Simulation summary

[HSE06 hybrid DFT] monoclinic HfMo₂S₅Se₅Ti₂ (Cm, #8) (remark: doubtful: it includes the strain energy of another functional's geometry): energy of formation = -1.04 eV per atom
[WC] BaPdS2 (Cmcm): energy of formation = -1.37 eV per atom
[SG4] triclinic Cd₃Mg₄S₈Zn (P1, #1) (remark: doubtful: it includes the strain energy of another functional's geometry): energy of formation = -0.95 eV per atom
[rVV10] CaTlTeI (R3m): energy of formation = -1.26 eV per atom
[GGA-PBEsol] rhombohedral AlAu₄Mg₂Sr (R3̄m, #166): energy of formation = -0.57 eV per atom
[HSE06 hybrid DFT] Ga2AlP2Sb (Imm2): energy of formation = -0.42 eV per atom
[PET-OMat-S (machine-learned potential)] tetragonal Ni₆SbTe₂ (I4mm, #107): energy of formation = -0.16 eV per atom
[HSE06 hybrid DFT] tetragonal GaTiZnZr (I4̄m2, #119) (remark: doubtful: it includes the strain energy of another functional's geometry): energy of formation = -0.38 eV per atom
[DFT-LDA] PdCoSb4 (P21/c) (remark: doubtful: it includes the strain energy of another functional's geometry): energy of formation = -0.17 eV per atom
[GGA-PBEsol] orthorhombic Au₄MnNi₆Pd (Pmm2, #25): energy of formation = 0.10 eV per atom
[HSE06 hybrid DFT] Y5RuAg4 (P4/mmm) (remark: doubtful: it includes the strain energy of another functional's geometry): energy of formation = -0.38 eV per atom
[N12] monoclinic V₂O₅ (vanadia) (P2₁/c, #14), 2D sheet, 1-layer slab (remark: doubtful: it includes the strain energy of another functional's geometry): energy of formation = -2.17 eV per atom
[AM05] MnFePd4Al8 (P2/m) (remark: doubtful: it includes the strain energy of another functional's geometry): energy of formation = -0.58 eV per atom
[HSE06 hybrid DFT] hexagonal Al₃CuHf₃NiPd (P6̄, #174): energy of formation = -0.64 eV per atom
[r²SCAN+SOC] Sc4N2Se3 (C2/m) (remark: doubtful: it includes the strain energy of another functional's geometry): energy of formation = -2.00 eV per atom
[WC] orthorhombic C₈Si₇Sn (Fmm2, #42) (remark: doubtful: it includes the strain energy of another functional's geometry): energy of formation = -0.12 eV per atom
[r²SCAN+SOC] trigonal Al₂C₂Ti₃W (P3m1, #156) (remark: doubtful: it includes the strain energy of another functional's geometry): energy of formation = -0.68 eV per atom
[r²SCAN+rVV10] trigonal Bi₂NiPt (P3̄m1, #164): energy of formation = -0.14 eV per atom
[r2SCAN meta-GGA] V3Al (P4/mmm): energy of formation = -0.19 eV per atom
[AM05] tetragonal Au₂Cu₃ (I4/mmm, #139) (remark: doubtful: it includes the strain energy of another functional's geometry): energy of formation = -0.02 eV per atom
[r2SCAN meta-GGA] monoclinic CdIr₄Mg₆Si₄Zn (Cm, #8): energy of formation = -0.60 eV per atom
[HSE06 hybrid DFT] tetragonal IrNiSb₂Sr (P4/nmm, #129) (remark: doubtful: it includes the strain energy of another functional's geometry): energy of formation = -0.63 eV per atom
[BEEF-vdW] monoclinic Ag₄MnPt₄ (Cm, #8) (remark: doubtful: it includes the strain energy of another functional's geometry): energy of formation = -0.01 eV per atom
[DFT-LDA] WPt3CuAg (I4/mmm) (remark: doubtful: it includes the strain energy of another functional's geometry): energy of formation = -0.13 eV per atom
[GGA-PBEsol] YNi2SiP (I4mm): energy of formation = -1.06 eV per atom
[MACE-MPA-0 (machine-learned potential)] Ca3Ir2B (C2/c): energy of formation = -0.44 eV per atom
[SevenNet-l3i5 (machine-learned potential)] hexagonal C₆MoNb₅ (P6̄2m, #189): energy of formation = -0.10 eV per atom
[GGA-PBEsol] orthorhombic CoIr₂W (Ama2, #40): energy of formation = -0.27 eV per atom
[r2SCAN meta-GGA] monoclinic Ba₂Bi₄HgSr₂Zn (Cm, #8): energy of formation = -0.89 eV per atom
[r2SCAN meta-GGA] trigonal AgCu₂Pd₃ (P3̄m1, #164): energy of formation = -0.08 eV per atom
[TPSS] triclinic Ir₄N₃P₅ (P1, #1) (remark: doubtful: it includes the strain energy of another functional's geometry): energy of formation = -0.14 eV per atom
[optB88-vdW] hexagonal perovskite Ba₅Nb₄O₁₅ (remark: doubtful: it includes the strain energy of another functional's geometry): energy of formation = -3.31 eV per atom